Simulation summary

According to WC, CoSi2 (cobalt disilicide) (P6/mmm, no. 191) (remark: doubtful) has a total magnetic moment per atom of 0.00 μB/atom.